(0001) face of beta-Si3N4 bearing 6.0 NH2 and 6.0 NH species per square nanometre, N atom (in C4H14HfN3; bonded to 2 C and Hf; one of 2 alike) of the adsorbed product of the step N-Hf(NMe2)3* + NH3 → N-Hf(NH2)(NMe2)2* + HNMe2 (earlier: Hf(NMe2)4 binds at N-H and loses NMe2 as HNMe2), coverage 0.67 per nm²
functional: HSE06 ΔSCF on r2SCAN+rVV10 geometries
remark: its lab check passed, but had no case like this; the product may have lower forms
EB(N 1s) (adsorbate-free surface E_vac = 0, calibrated to one experimental line): 401.16 eV
binding energy offset of the nitrogen 1s photoemission peak from the substrate's own peak: 0.72 eV

otherwise H-covered Si(001) with a (2×1) reconstruction, reaction SiH2CH3* + H* → SiH2* + CH4(g) (elimination from an adsorbed fragment; the group's CH3 leaves with the other site's H) at neighbouring atoms of two dimers in one row (Ge-SiH2CH3 and Ge-H), 2.36 nm² cell
functional: r2SCAN+rVV10
remark: not checked against measurements; the path's product lies well above the lowest
reaction energy including product desorption: 2.15 eV
reaction energy, final state = products on the surface before desorption: 2.00 eV
energy required to desorb the gaseous product: 0.15 eV

a-SiO2 with an OH site density of 4.1 sites/nm², bis(ethylcyclopentadienyl)ruthenium adsorbed on a full inhibitor layer of butyltrihydroxysilane (bound by Si(nBu)(OH)3 + H* → SiC4H11O2* + H2O; 2.8 per nm²), less one molecule per cell,, 1.45 nm² cell, gas at 10 Pa
functional: transition-state theory on r2SCAN+rVV10
remark: not checked against measurements; one patch of a glass that a learned potential made; the slab has a lower form; with estimated vibrations
log10 θeq of the intact molecule at 250 °C, neglecting reactions: -5.2

nitrogen–titanium neutral-atom pair in isolation, lowest electronic state found, relative to the separate atoms
functional: scalar-relativistic CCSD(T)
remark: not checked against measurements
V(r = 0.8 Å): 62.38 eV
V(r = 0.9 Å): 32.82 eV
V(r = 1 Å): 16.43 eV
V(r = 1.1 Å): 7.014 eV
V(r = 1.2 Å): 1.416 eV
V(r = 1.3 Å): -1.900 eV

ethylenediamine-mediated aqueous Si–N bond hydrolysis in the Si(OH)3-NH2 cluster model of SiN_x, 3 further explicit waters, etchant at 1 mol/L, associative path
functional: ωB97M-V/SMD//B3LYP-D4
remark: this method missed its lab check; ωB97M-V's Si-N barriers are far below those from measured etch rates
overall free-energy barrier ΔG‡ (25 °C, largest climb from the reactants or any earlier minimum): 42.0 kJ mol⁻¹
base-10 logarithm of the per-bond Eyring rate in s⁻¹ at 25 °C and an etchant concentration of 1 mol L⁻¹: 5.4
log10 of the dilute-limit bimolecular TST rate constant per bond in M⁻¹ s⁻¹ at 25 °C: 5.4

wurtzite aluminium nitride [P63mc, no. 186], palladium on the aluminum site (Pd_Al), neutral, 3 unpaired electrons, 1e20 defects/cm³, averaged over directions
functional: r2SCAN + T-matrix and Boltzmann transport
remark: this method missed its lab check; leaves out scattering by the defect's spin or reorientation
lattice thermal conductivity κL at 200 K: 179 W/(m K)
lattice thermal conductivity κL at 400 K: 107 W/(m K)
lattice thermal conductivity κL at 600 K: 77.5 W/(m K)

amorphous HfSiO4 network, reaction Hf-O + NH3 → Hf-NH2 + H-O of one molecule with one Hf-O bond, at one 2.16 Å bond picked as typical, with the attacked Hf bonded to 7 O, and the leaving O to 3 Hf at angles of 90° and 147° to the bond
functional: r2SCAN on r2SCAN+rVV10 geometries
remark: not checked against measurements; a learned potential made the glass; other bonds change too; the search is unsure in glasses with a metal
ΔE(free molecule + empty glass → pre-reaction complex): -0.61 eV

reaction TaCp(CO)* → Ta(CO)* + (Cp)* on Al-terminated Al3Ta(110)
functional: r2SCAN+rVV10//rev-vdW-DF2
remark: the same calculation in rev-vdW-DF2 missed its lab check; only an estimate, as no saddle converged
energy barrier for the surface reaction from the adsorbed initial state: 3.00 eV

Mg-substituted ZnO in the zinc blende structure, with a Mg cation site fraction of 50%, stress-free, one quasi-random Zn24Mg24O48 cell
functional: r2SCAN+rVV10
remark: the same calculation in HSE06 missed its lab check
computed VBM–CBM gap (counting any defect levels): 2.36 eV

gas-phase ligand-exchange reaction B(CH3)3 + AlH3 → BH(CH3)2 + AlH2(CH3)
functional: ωB97X-D3(BJ)
d(B–H) of the new bond in the first product: 1.21 Å
Mayer bond order between the newly bonded B and H atoms in the first product: 0.98
Hirshfeld atomic charge of boron in product 1: 0.19 e
r_Al–C (new bond in product 2): 1.95 Å
Al–C Mayer bond order in the second product (new bond): 1.07
q(Al) (Hirshfeld, second product): 0.52 e

C-type yttrium sesquioxide, silicon–vacancy pair moving on the yttrium sublattice, path: the lowest for long-range travel, charge -2
functional: HSE06
remark: a rival form or path lies close; not checked against measurements
lowest principal component of the activation elastic dipole tensor, transition state minus the orientation average of the ground state (positive if the crystal expands): -19.9 eV
middle principal value of the elastic dipole difference between the transition state and the orientational average of the ground state, positive for expansion: 0.3 eV
largest principal value of the saddle-point elastic dipole tensor relative to the orientationally averaged ground-state dipole tensor (positive for lattice expansion): 2.1 eV

AsH2(tBu) adsorbed on hydroxylated α-Al2O3(0001), with 15.3 bridging OH per nm², coverage 0.73 per nm², intact
functional: r2SCAN+rVV10
remark: not checked against measurements
energy of adsorption, negative when adsorption is favorable: -0.51 eV

monoclinic Hf0.5Zr0.5O2, space group P21/c, doped with erbium (12.5% of cation sites) and containing 3.12% compensating oxygen vacancies, stress-free, one quasi-random Hf14Zr14Er4O62 cell
functional: HSE06 on r2SCAN+rVV10 geometries
remark: not checked against measurements; 4f levels left out
energy of the highest filled state with respect to the polar Pca2_1 phase's, with the anions as the alignment reference: -0.03 eV
conduction band edge relative to that of the polar Pca21 phase, with levels aligned at the anions: -0.20 eV

unimolecular decomposition of MoF5(OH)(g) to MoF4(OH)(g) and F(g)
functional: ωB97M-V//ωB97X-D3(BJ)
remark: not checked against measurements
bond strength (BDE, 0 K): 3.33 eV

CuAu-I ordered InGaAs2 [P-4m2], Zr migration by the interstitial mechanism, an ordered alloy, path: the lowest for long-range travel within one plane, charge +2
functional: HSE06
remark: not checked against measurements
migration barrier Em: 1.18 eV
migration volume (positive if pressure raises the barrier): -7.9 Å³
rate of change of the diffusion barrier with equibiaxial tensile strain in the (001) plane: 52 meV/%
min. dE_m/dε over orientations (uniaxial stress ∥ [100], tetragonal cell, tensile ε > 0): 16 meV/%
largest (most positive) strain coefficient of the migration barrier over all orientations, uniaxial tension along tetragonal [100]: 35 meV/%

bare, unpassivated (110) GaAs, surface Ga atom (bonded to 3 As, and to N of the adsorbate; 0.1 Å below the adsorbate-free surface's top heavy atom) beside the adsorbed product of the step SiMe3(NMe2) → SiMe3* + NMe2*, coverage 0.74 per nm²
functional: PBEsol ΔSCF on r2SCAN+rVV10 geometries
remark: its lab check passed, but had no case like this; the product may have lower forms
binding energy offset of the gallium 2p3/2 photoemission peak from the substrate's own peak: -0.31 eV